{"formula": "zinc-blende SiGe", "case": "Fe_i center, an ordered alloy, charge +1, spin 3/2, about C3v symmetry, nucleus: Si with 4 Ge at 2.40 Å, 4.62 Å from the atom with the most spin, mean of 3 alike", "xc": "DD-PBE0 on HSE06 geometries", "remark": "the isotropic part lacks core polarization", "²⁹Si isotropic hf coupling (A_xx + A_yy + A_zz)/3 [MHz]": -2.27, "²⁹Si dipolar hyperfine coupling T (A∥ = a_iso + 2T) [MHz]": -0.38}
{"formula": "gas-phase EI fragmentation pathway RuCl(OH) + e⁻ → Ru(OH) + Cl⁺ + 2e⁻", "xc": "ωB97M-V//ωB97X-D3(BJ)", "remark": "not checked against measurements", "minimum energy thermochemically required for the reaction at 0 K [eV]": 17.11}
{"formula": "amorphous SiO2 film surface with an areal OH density of 4.1/nm²", "case": "reaction C4H11O3Si* + H* → Si(nBu)(OH)3 at a full inhibitor layer of butyltrihydroxysilane (bound by Si(nBu)(OH)3 + H* → SiC4H11O2* + H2O; 2.8 per nm²), 1.45 nm² periodic slab model", "xc": "rev-vdW-DF2//r²SCAN+rVV10", "remark": "r2SCAN+rVV10 missed its lab check on layers' densities and losses; one patch of a glass that a learned potential made; the slab has a lower form", "reaction energy before product desorption [eV]": 1.41, "energy change of reaction, with the gaseous product released from the surface [eV]": 2.75, "energy required to desorb the gaseous product [eV]": 1.34}
{"formula": "HfO2", "sg": "Pca21", "case": "N migration by the vacancy mechanism, path: the lowest for long-range travel along one line, on O's site, paired with a vacancy of O, charge +1", "xc": "DFT-HSE06", "remark": "a rival form or path lies close; not checked against measurements", "lowest eigenvalue of the saddle-point elastic dipole tensor relative to the orientation-averaged ground state (positive for lattice expansion) [eV]": -11.8, "ΔP_2 (ΔP_1 ≤ ΔP_2 ≤ ΔP_3), principal values of the saddle-point elastic dipole minus the orientation-averaged ground-state dipole, positive = expansive [eV]": 8.9, "maximum eigenvalue of the elastic dipole difference P_saddle − ⟨P_gs⟩, with ⟨ ⟩ the average over orientations (positive = expansive) [eV]": 12.3}
{"formula": "the reaction CH3C(O)CC(CH3)O* → CH3CCC(CH3)O* + O* on Mo(110)", "xc": "r²SCAN+rVV10//rev-vdW-DF2", "remark": "the same calculation in rev-vdW-DF2 missed its lab check", "forward activation barrier from the adsorbed reactant [eV]": 0.22}
{"formula": "amorphous SiOCN with 11 at.% H (Si40O40N18C10H14 model)", "case": "one Ar atom, most favorable site in one cell, center to nearest glass atom 2.87 Å before insertion, shortest contact after insertion 2.86 Å for Ar–H", "xc": "r²SCAN on r²SCAN+rVV10 geometries", "remark": "not checked against measurements; the glass is a bond-switching model", "solution energy E_sol (gas-phase reference, negative = bound) [eV]": -0.05}
{"formula": "2H-WS2", "sg": "P63/mmc", "case": "Cl on S's site next to N on S's site, 2H polytype, at the measured lattice, charge 0, C3v symmetry", "xc": "DFT-PBEsol", "mean N–W distance (defect N to 3 W neighbours) [Å]": 1.997}
{"formula": "silver", "sg": "Fm-3m, no. 225", "case": "fully relaxed (001)[100] shear deformation", "xc": "DFT-r2SCAN", "strain normal to the shear plane at 1.4% shear strain [%]": 0.0, "strain normal to the shear plane at 3.5% shear strain [%]": 0.5, "strain normal to the shear plane at 7% shear strain [%]": 1.6, "strain normal to the shear plane at 8.8% shear strain [%]": 2.3, "strain normal to the shear plane at 10.5% shear strain [%]": 3.1, "strain normal to the shear plane at 11.4% shear strain [%]": 3.6}
{"formula": "Ba-doped rock-salt MgO (1 Ba replacing Mg in 16 formula units)", "case": "stress-free, space group Im-3m, pseudocubic axes a ≤ b ≤ c", "xc": "PBEsol on r²SCAN+rVV10 geometries", "remark": "not checked against measurements", "average Born effective charge of O along the a axis [e]": -2.05, "avg. O Born effective charge (BEC, bb component) [e]": -2.05, "average Born effective charge of O along the c axis [e]": -2.05}
{"formula": "gaseous InMe2(NMe3)", "case": "name: dimethyl(trimethylamine)indium", "xc": "ωB97M-V//ωB97X-D3(BJ)", "In 5p character of the excess-electron orbital in the relaxed anion [%]": 37, "In 5s character of the excess-electron orbital in the relaxed anion [%]": 31, "C 2p character of the excess-electron orbital in the relaxed anion [%]": 17, "H 1s character of the excess-electron orbital in the relaxed anion [%]": 5, "C 2s character of the excess-electron orbital in the relaxed anion [%]": 4, "proportion of the added electron's orbital lying outside the occupied shells of the free atoms at the optimized anion geometry [%]": 6}
{"formula": "P42/nmc-phase Hf0.5Zr0.5O2 whose cation sites are 12.5% La and whose O sites are 3.12% vacant, the vacancies compensating the dopant", "case": "ε_xx = ε_yy = +2% referred to the polar phase's (111) plane, this phase's own lowest-energy orientation, one SQS realization, Hf14Zr14La4O62", "xc": "r²SCAN+rVV10", "remark": "the tetragonal cell is distorted, and is tetragonal only on average", "mean BEC of La [e]": 4.20, "mean BEC of Hf [e]": 5.23, "mean BEC of Zr [e]": 5.30, "mean BEC of O [e]": -2.65}
{"formula": "SiO2/Si(001) interface (model 4)", "case": "Si dangling bond (backed by three Si, a centre of the Pb family) near the interface, d_int = 1.3 Å (in Si, from interface #1)", "xc": "TASK", "remark": "one site in one model; one charge is only metastable; the same calculation in HSE06 failed its lab check", "+1/0 CTL with respect to the VBM of Si [eV]": -0.40}
{"formula": "gas-phase dissociation RuMeCl⁺ → RuCl + CH3⁺", "xc": "ωB97M-V//ωB97X-D3(BJ)", "remark": "not checked against measurements; unsure, as CCSD(T) disagrees", "reaction energy for dissociation at 0 K [eV]": 3.62}
{"formula": "the reaction Ir(MeCp)(chd)* + O* → Ir(cyclo[CH2CHCHCHCHCH])(MeCp)* + OH* on Ir(111)", "case": "chd: 1,3-cyclohexadiene", "xc": "RPBE//rev-vdW-DF2", "ΔE‡ from the separately adsorbed reactants [eV]": 0.84}
{"formula": "4H-silicon carbide", "sg": "P63mc, no. 186", "case": "As_Si-N_C, 4H polytype, charge +1, spin 1/2, on the hexagonal site of C and the quasi-cubic site of Si, about Cs symmetry, nucleus: Si with 4 C at 1.86 to 1.89 Å, 3.02 Å from the atom with the most spin, mean of 2 alike", "xc": "PBEsol on HSE06 geometries", "atomic spin population (Voronoi partitioning) [electrons]": 0.025}
{"formula": "NiSi(010) (clean surface, Pnma indexing, b = shortest axis)", "case": "surface Ni atom (bonded to H and 4 Si, and to Al of the adsorbate; 0.2 Å above the adsorbate-free surface's top heavy atom) beside reacted AlMe3 (split into C2H6Al (on Ni and Si) and CH3 (on Si)), θ = 0.89 nm⁻²", "xc": "r²SCAN on r²SCAN+rVV10 geometries", "remark": "the thin slab distorts; the surface is metastable, as it has a lower form; other products may be lower", "net Bader charge of the nickel atom in the ground state [e]": -0.55, "Bader charge on core-ionised Ni, counting the hole's positive charge [e]": -0.15}